Computed values

Q: What does optB88-vdW//rev-vdW-DF2 give for the reaction Si2* → 2 Si* on Si-terminated NbSi2(10-12) (remark: not checked against measurements)?
A: The ΔrE for separately adsorbed species is 0.33 eV.

Q: What does r2SCAN-D4//ωB97X-D3(BJ) give for the gas-phase dissociative ionization e⁻ + Ru(O)H2 → RuH2⁺ (rearranged) + O + 2 e⁻ (remark: not checked against measurements)?
A: The thermochemical threshold at 0 K is 13.19 eV.

Task: estimate the PBE0-D3(BJ)//ωB97X-D3(BJ) result for the gas-phase ion-pair formation e⁻ + Rh(iPr-amd) → Rh⁻ + iPr-amd⁺ (rearranged) + e⁻ (iPr-amd: N,N'-diisopropylacetamidinato) (remark: not checked against measurements; a ground state's spin is unsure; an atom's spin-orbit lowering may be too small).
Answer: thermochemical threshold at 0 K 7.56 eV

Task: estimate the scalar-relativistic Hartree-Fock result for an isolated system of one neutral titanium atom and one neutral manganese atom (lowest state identified, atoms colliding head-on, vs. initial relative kinetic energy) (remark: not checked against measurements).
Answer: distance of closest approach at 10 eV 1.527 Å, distance of closest approach at 30 eV 1.173 Å, distance of closest approach at 100 eV 0.894 Å, distance of closest approach at 300 eV 0.693 Å, distance of closest approach at 1000 eV 0.505 Å and distance of closest approach at 3000 eV 0.3378 Å

Q: What does r2SCAN-D4/SMD//B3LYP-D4 with no outer waters give for the aqueous conversion of [CrO2(O2)(H2O)] (roughly trigonal bipyramidal, singlet, ligand bound by 2 O) to [CrO2(O2)(H2O)2] (trigonal prismatic, singlet, ligand bound by 2 O) (balanced by liquid water; ligand, in any protonation state: peroxide) (remark: not checked against measurements)?
A: The ΔG° at 25 °C is 16.6 kJ mol⁻¹.

Q: What does r2SCAN+rVV10 give for HCHO(ads) on bare cubic-phase TaN(100), distorted (intact molecule, surface coverage 0.65 nm^-2) (remark: the thin slab distorts; the surface is metastable, as it has a lower form)?
A: The d_min(C_ads-Ta_surf) is 2.26 Å, the d_min(O_ads-Ta_surf) is 1.91 Å, the largest C-O bond length change upon adsorption is 0.262 Å and the largest C-H bond length change upon adsorption is -0.011 Å.

Q: What does B2GP-PLYP-D3(BJ)//ωB97X-D3(BJ) give for gaseous ZnEt(nPr) (name: ethyl(propyl)zinc)?
A: The vertical ionization potential is 8.53 eV.

Q: What does PBEsol give for the band of the bend of NH bonded to three Al (the 4th highest in wavenumber of 4 such; one mode per cell) at the reacting site after the step N-H* + SiMe3(NMe2) → N-SiMe3* + HNMe2 on AlN(10-10) with 1 ML NH2 atop surface Al and 1 ML H atop surface N (one per site) (cell area 0.9 nm²) (remark: not checked against measurements; the product may have lower forms)?
A: The absolute IR intensity A per cell (E-field perpendicular to the surface) is 33 km/mol.

Q: What does r2SCAN give for an In atom (bonded to 4 O; 3.05 Å from the defect) at interstitial H (charge -1; as H on metal; nearest metals Zn at 1.7 Å, Zn at 1.7 Å, Zn at 2.6 Å, In at 3.0 Å and Zn at 3.1 Å) in amorphous InZnO_x (In/Zn = 1/3) (remark: such values missed their lab check, which had only other elements; a learned potential made the glass; usually not the lowest form at this charge; includes a lasting rearrangement of the glass)?
A: The quadrupole coupling constant C_Q of ¹¹⁵In is 128 MHz and the electric-field-gradient (EFG) asymmetry η is 0.23.

Q: What does r2SCAN+rVV10 give for bare W(110) following chlorine adsorption, 4.7 × 10¹⁴ cm⁻² Cl added (0.85 nm² surface cell)?
A: The back bonds broken per computational cell is 0.0.

Task: estimate the scalar-relativistic r2SCAN result for an isolated system of one neutral magnesium atom and one neutral copper atom (spin-polarized (unrestricted), lowest state found).
Answer: Nα − Nβ at R = 2 Å 1 and Nα − Nβ at R = 2.2 Å 1

Task: estimate the scalar-relativistic r2SCAN result for an isolated system of one neutral palladium atom and one neutral antimony atom (spin-polarized (unrestricted), lowest state found).
Answer: total spin squared ⟨S²⟩ at an interatomic distance of 2.4 Å 3.76